First-principles data

## PtCo4 (Immm, No. 71)
PBEsol results
bulk modulus B: 245 GPa

## Mo2V5 (I4/mmm, No. 139), at 2.5 GPa
PBEsol results
lowest zone-center optical phonon frequency (negative if imaginary): 49.04 cm⁻¹

## BeCsAs (P63/mmc, No. 194)
PBEsol results
V/N: 25.5 Å³ per atom

## Cd5MgS2Te4 (P3m1, No. 156), at 6 GPa
revM06 results
computed minimum direct band gap: 2.517 eV